| Formula | System | Functional | Remark | E − 0.25 E(perovskite PbTiO₃) − 0.75 E(perovskite PbZrO₃) [meV per formula unit] |
|---|---|---|---|---|
| perovskite-type PbTiO₃ in which zirconium replaces 6 of the titanium atoms in 8 formula units | one special quasirandom structure, stress-free | DFT (PBEsol) | not checked against measurements | 35.6 |